DFT results

Al7 Ga2 Li11 [R-3m] | r2SCAN | crystal density 2.15 g cm⁻³ | energy above the convex hull of competing phases 44 meV atom⁻¹ | cohesive energy 2.60 eV per atom | DOS(EF) 0.20 per eV per atom
trirutile Cr2WO6(0 0 1) surface | r2SCAN+U | surface energy 1.7 J/m2
Be1 Li1 O4 Ta1 [Pnma] | HSE06 | formation energy from the elements -2.8 eV per atom
Sc1 Zr2 [Cmcm] | r2SCAN with the coupling to phonons | Sommerfeld coefficient γ (r2SCAN, SOC-corrected where applicable) 8.08 mJ/(mol K²)
BaLaAlSiO6 [F-43m] | r2SCAN | magnetization M 0.0 μB/atom
wurtzite AlAs [P6_3mc], temperature: 300, bands: hse06, carriers: holes, doping: 19 | phonons at Γ and the response to a field (r2SCAN) | εs (AMSET input) 10.2 | effective POP energy 49 meV
Ru1 Se1 [P6_3/mmc] | r2SCAN | modulus of rigidity (G) 70 GPa | Young modulus 186 GPa
MgTi(BO3)2 [R-3] | r2SCAN, quasi-harmonic to first order | r2SCAN-calculated average linear thermal expansivity at T = 300 K 7.5 ppm/°C | r2SCAN average linear TEC in the range 300–1000 K 9.2 ppm/°C | average Grüneisen parameter at 300 K (r2SCAN) 1.17 | αV BT (300 K, r²SCAN) 3.26 MPa/K
Ga2 Mg1 Te4 [I-4], wavelength: 430, thickness: 400, diameter: 20, bias: 0.8, gap: HSE06, bands: semilocal | AMSET (on r2SCAN's bands) | μe in the photodiode 94.6 cm²/(V s) | μp in the photodiode 49.5 cm²/(V s)
As3 Cu2 P1 Si2 [C2] | r2SCAN | magnetization M 0.0 μB/atom
NaGa(BO3)F [P-6] | r2SCAN+rVV10 | formation energy from the elements -2.5 eV per atom
Cu2SiF8 [C2/m] | r2SCAN+U+rVV10 | largest local moment 0.80 μB | magnetization 0.00 T | energy change from FM to the most stable non-FM ordering -1 meV per magnetic atom
Al1 Co1 O3 [R3c], ISPIN = 1 | r2SCAN+U | V/N 9 Å3/atom
Sb1 Tl1 [Pm-3m] | r2SCAN+rVV10 | magnetization M 0.0 μB/atom
Ni3 O9 Pd1 Pt2 [P-3], gap: HSE06, wavelength: 248, period: 100, width: 30, height: 170 | r2SCAN+U with the gap of HSE06, with independent particles | refractive index n of the film at 248 nm 2.77 | film k at 248 nm 1.58
HfTiB4 [P6/mmm] | phonons alone in r2SCAN, at 300 K | electron λ_mfp (300 K, r2SCAN) 37.3 nm
Nb1 O20 P4 V3 [P4] | r2SCAN+U | V/N 11 Å3/atom
Mg5 Rh1 Y1 [Cmcm] | PBEsol | formation energy from the elements -0.3 eV per atom
Mo6 S8 Zr1 [P1], gap: G0W0, wavelength: 589, thickness: 100 | r2SCAN with independent particles and G0W0's gap | difference in optical absorption threshold between polarizations 0.02 eV | α at λ = 589 nm 34.58 per μm | photovoltaic efficiency limit for an absorber thickness of 100 nm 24.0 % | ε∞ (IPA) 17.91
B2 Cd2 O5 [P-1] | HSE06 | formation energy from the elements -1.9 eV per atom
CaTe [Pm-3m] | r2SCAN | EPC constant λ at a p-type doping level of 0.1 holes/atom (r2SCAN) 0.44 | r2SCAN ωln for hole doping of 0.1 per atom 7.3 meV | superconducting critical temperature Tc at a hole doping of 0.1 per atom (anisotropic theory, r2SCAN) 0.5 K | r2SCAN superconducting transition temperature at a doping of 0.1 holes per atom 0.5 K
Be3 Se2 Te1 [Imm2] | r2SCAN+rVV10 | bulk elastic modulus 73 GPa
Sc2B2C [R-3m] | r2SCAN | formation energy from the elements -0.7 eV per atom
O1 S1 Si1 [P4_1] | r2SCAN | V/N 19 Å3/atom
Ba3 Bi2 O1(0 1 0) surface [Pbam] | r2SCAN+rVV10 | surface energy 0.6 J/m2
F6 In2 Li1 Mo1 [Fm-3m] | r2SCAN+U | formation energy from the elements -2.5 eV per atom
Hf2Zr2AsN4Br2 [R-3m] | r2SCAN+D4 | V/N 17 Å3/atom
L10 PtHg(1 0 0) surface | PBEsol | surface energy 1.1 J/m2
Au6 Lu1 Sb8 Sc5 [I-4], temperature: 300 | r2SCAN+rVV10 | LTC in the direction of easiest heat flow at 300 K from the phonon Boltzmann equation at the r2SCAN level 1.09 W/m·K | isotope-pure κph at T = 300 K, averaged over directions (BTE, r2SCAN) 1.09 W/m·K | Γ_4ph/Γ_total of heat-carrying phonons at 300 K (r2SCAN, BTE) 9.0 % | Λ50 at 300 K (phonon BTE, r2SCAN) 40.1 nm | phononic thermal conductivity κph parallel to the crystallographic a axis at 300 K from the BTE at the r2SCAN level 1.09 W/m·K | κL along b at 300 K (r2SCAN, phonon BTE) 1.09 W/m·K
Si2 Y1(10-11) surface [P6/mmm] | r2SCAN | surface energy 0.6 J/m2
Al1 Hf1 Te1 [P4/nmm] | r2SCAN+D4 | magnetization M 0.0 μB/atom
RuN3Cl2 [C2/m] | r2SCAN+rVV10 | frequency of the highest optical mode at q = 0 neglecting LO–TO splitting 2274 cm-1 | dominant Raman peak position (120–400 cm⁻¹ window) 133 cm-1 | Raman scattering efficiency of the strongest peak in the 120–400 cm⁻¹ range 706.1 10⁻⁹ per cm and steradian | peak area of the strongest Raman mode in the 120–400 cm⁻¹ region normalized to the area of the entire spectrum 21 % | combined scattering efficiency of all Raman peaks from 120 to 400 cm⁻¹ (longitudinal optical phonons omitted) 1246.2 10⁻⁹ per cm and steradian